With DD-PBE0 on HSE06 geometries, we obtain for interstitial Fe in diamond cubic Si (Fd-3m) (charge 0, spin 1, about Td symmetry, nucleus: Si with 4 Si at 2.35 to 2.36 Å, 4.72 Å from the atom with the most spin, mean of 4 alike) a net spin on the atom (in its Voronoi cell) of -0.005 electrons.